First-principles data

We ran rev-vdW-DF2 on solid Hf(iPr-amd)2Cl2 (molecular solid, P21/c, 8 f.u. per primitive cell, assumed isostructural with the zirconium analogue) and found that its mean distance between bonded hafnium and chlorine atoms is 2.427 Å, its mean distance between bonded hafnium and nitrogen atoms is 2.195 Å, its nearest Cl–H distance between neighboring molecules is 2.58 Å, its shortest intermolecular d(H···H) is 1.96 Å and its nearest C–H distance between neighboring molecules is 2.62 Å.